Q: What does PBEsol+D3(BJ) give for In_Au in BaAuZn2Ge (space group I4mm) (substitution level 1/5) (remark: doubtful: it includes the strain energy of another functional's geometry)?
A: The substitutional energy is 0.48 eV.

Q: What does r2SCAN+D3(BJ) give for Bi_Se in IrPS3Se (space group P-1) (substitution level 1/6)?
A: The substitutional energy is 1.56 eV.

Task: estimate the MACE-MPA-0 (machine-learned potential) result for Br_S (site 3 of 3) in La3TiAlS7 (space group P6_3) (substitution level 1/14) (remark: doubtful: it relaxed to a cell whose proportions differ from the given one's by over 8%).
Answer: substitutional energy 0.53 eV

Task: estimate the PET-OMat-S (machine-learned potential) result for Sb_Te in CsRbTe (space group P4/nmm) (substitution level 1/8).
Answer: substitutional energy 2.40 eV

Q: What does optPBE-vdW give for O_N (next to 6 Hf) in Hf3ZrN2 (space group P-3m1) (substitution level 1/12)?
A: The substitutional energy is -1.58 eV.

Q: What does PET-MAD-S 1.6 (machine-learned potential) give for Lu_Y (site 2 of 2) in Y3GeTe2 (space group C2/m) (substitution level 1/18)?
A: The substitutional energy is 0.43 eV.

Task: estimate the OFR2 result for Au_Pd in Pd2B (space group Pnnm) (substitution level 1/16) (remark: doubtful: it includes the strain energy of another functional's geometry).
Answer: substitutional energy 0.97 eV

Task: estimate the PET-OMat-S+D3(BJ) (machine-learned potential) result for Zr_Cu in chalcopyrite copper indium telluride (substitution level 1/8).
Answer: substitutional energy 0.83 eV